Simulation summary

compound; space group; method; position of the reflectivity dip [nm]; dip reflectance [%]
Sc3Ir2Zn; Cmmm; DFT-r2SCAN; 390; 34
Sc3Ru3Ge2P; P-62m, hexagonal; DFT-r2SCAN; 460; 46
YNiSn; P-62m, hexagonal; DFT-r2SCAN; 500; 43
AuSnTe; Pca21, orthorhombic; r2SCAN+rVV10; 490; 53
Y3Mg3Rh2Ag; P-62m, hexagonal; DFT-r2SCAN; 410; 55
Fe2MnAl; F-43m, cubic; DFT-r2SCAN; 450; 45
chalcopyrite CdSnAs2; -; r2SCAN+rVV10; 490; 33
TiCoRuSi; F-43m, cubic; DFT-r2SCAN; 600; 43
La2FeCoSi2; P-4m2, tetragonal; DFT-r2SCAN; 540; 38
Y3CuSe2; C2/m, monoclinic; DFT-r2SCAN; 440; 23
Zr4RhCu3; R-3m, rhombohedral; DFT-r2SCAN; 420; 33
Ba3Zn4Ga4; Immm; DFT-r2SCAN; 480; 45
LaAgAl6; P4/mmm, tetragonal; DFT-r2SCAN; 660; 55
La2Fe3Co; R-3m, rhombohedral; DFT-r2SCAN; 450; 53
ScCoIrAl; F-43m, cubic; DFT-r2SCAN; 400; 34
LuIrSn; P-62m, hexagonal; DFT-r2SCAN; 640; 35